Within r2SCAN, Sc₃Ir₄Zn (space group R3̄m) is found to have a heat of formation of -0.90 eV/atom.